Calculated properties

| crystal | space group | case | functional | remark | E_surf [J m-2] | measured |
|---|---|---|---|---|---|---|
| Cd1 Cs1 Lu1 Te3(130) surface | No. 63 | - | r²SCAN | - | 0.28 | - |
| Sr5Hg2 | C2/c | (201) surface | GGA-PBEsol | - | 0.48 | - |
| Cd3 Mg1 Te4(010) surface | No. 38 | - | r2SCAN+rVV10 | - | 0.47 | - |
| Al1 P3 Si1(011) surface | No. 62 | - | r²SCAN | - | 0.90 | - |
| In4 P1 Sb3(331) surface | No. 215 | - | r2SCAN+rVV10 | - | 0.69 | - |
| Ta5Si3N | P63/mcm | (21-32) surface | r²SCAN | - | 2.38 | - |
| Co9 Sc2 Th1(101̄1) surface | No. 166 | - | r²SCAN | - | 1.87 | - |
| Hf1 O1 Sc3(112) surface | No. 123 | - | r2SCAN+rVV10 | - | 1.65 | - |
| Al3 Ru1(001) surface | No. 136 | - | r²SCAN | may be polar | 1.96 | - |
| Ba3 S7 Sb2(201̄) surface | No. 15 | - | r2SCAN+rVV10 | - | 0.45 | - |
| Hg2 Mg1 Te4 Zn1(102) surface | No. 82 | - | r2SCAN+rVV10 | - | 0.35 | - |
| Ga1 Hf1 Zn2(221) surface | No. 123 | - | r2SCAN+rVV10 | - | 2.09 | - |
| MoCoB | Pnma | (013) surface, no spin | r²SCAN | - | 3.53 | - |
| Ca2 O4 Pb1(010) surface | No. 55 | - | r²SCAN | - | 1.22 | - |
| Tc8Rh | I4/mmm | (301) surface | r²SCAN | - | 2.34 | - |
| chalcopyrite LiGaTe2 | I-42d | (211) surface | r²SCAN | - | 0.42 | - |
| Sc5 Se4 Si1(310) surface | No. 87 | - | r²SCAN | - | 0.63 | - |
| K4MnCl6 | R-3c | (01-12) surface | r²SCAN | - | 0.27 | - |
| Ag2 Ba1 S4 Si1(100) surface | No. 23 | - | r2SCAN+rVV10 | perhaps lowered by a distortion | 0.52 | - |
| HfTi3O8 | P-1 | (01-1) surface | r²SCAN | - | 1.03 | - |
| Ba1 Ga6 Pd4(202̄1) surface | No. 187 | - | r²SCAN | - | 0.89 | - |
| Sb3 Sr1(001) surface | No. 12 | - | r²SCAN | - | 0.31 | - |
| rutile TiO₂(100) surface | No. 136 | - | r²SCAN | - | 0.92 | TiO2 (rutile, P42/mnm): mean surface energy = 2.2 J/m² (calorimetry) |
| Cu1 O2 Rb3(110) surface | No. 14 | - | r²SCAN | - | 0.32 | - |